Calculated properties

| Compound | Symmetry | Functional | Bulk modulus B0 [GPa] |
|---|---|---|---|
| Rb4Cu6O5 | P31m | r²SCAN+U | 14 |
| Cu2ZnNiTe4 | I-42m, no. 121 | r²SCAN+rVV10 | 59 |